Simulation summary

1. Pd(111)/ZnGa<sub>2</sub>O<sub>4</sub>(001): r²SCAN+rVV10 separation between the metal and substrate slabs 1.73 Å
2. Fm-3m CaO(100) on P63mc InN(10-10): r²SCAN+rVV10 interfacial work of separation 1.09 J/m2, shortest nearest-neighbor distance across the interface 2.23 Å, interfacial dipole shift -2.09 eV
3. InP/InAlAs (43.75% In), strained to InP (001): HSE06 + spin-orbit coupling CBO (In<sub>0.4375</sub>Al<sub>0.5625</sub>As − InP) 0.310 eV, VBO (InP − In<sub>0.4375</sub>Al<sub>0.5625</sub>As) -0.167 eV, calculated bandgap of InP 1.38 eV, calculated bandgap of In<sub>0.4375</sub>Al<sub>0.5625</sub>As 1.53 eV
4. Fddd TiGe2(010) on R-3c RhF3(0001): r²SCAN+rVV10 shortest nearest-neighbor distance across the interface 1.91 Å, interfacial dipole shift -1.85 eV
5. Nb<sub>2</sub>Te<sub>6</sub>I (2L): r²SCAN+rVV10 interfacial normal stiffness 45.3 GPa/nm, tangential interface stiffness (K<sub>t</sub>) 15.2 GPa/nm, van der Waals gap (nucleus to nucleus) 1.62 Å
6. SiC(111)A (F-43m) covered by SrBiO<sub>3</sub>(011) (P2<sub>1</sub>/c), fit 3: r²SCAN+rVV10 with HSE06 band edges VBO (SrBiO<sub>3</sub> − SiC) 0.292 eV, CBO (SrBiO<sub>3</sub> − SiC) -0.842 eV
7. Mg<sub>2</sub>ZnSe<sub>2</sub>S [Cmc2<sub>1</sub>]: DFT-r2SCAN net spin moment 0.00 μB per atom
8. CuInS<sub>2</sub>(110) (I-42d) covered by CuGaSe<sub>2</sub>(110) (I-42d): r²SCAN+rVV10 with HSE06 band edges VBO (CuGaSe<sub>2</sub> − CuInS<sub>2</sub>) 0.249 eV, CBO (CuGaSe<sub>2</sub> − CuInS<sub>2</sub>) 0.425 eV